## HfMg3N6Ti2(010) slab (space group C2/m), 13.8 Å thick layer
HSEsol results
remark: doubtful: it includes the strain energy of another functional's geometry
surface energy σ: 2.74 J/m²